DFT results

Q: What does GGA-PBEsol give for Mn3CoSi (P213)?
A: The cell volume per atom is 11 Å³/atom.

Task: estimate the SOGGA result for KGaH (C2/m, no. 12).
Answer: cell volume per atom 21 Å³/atom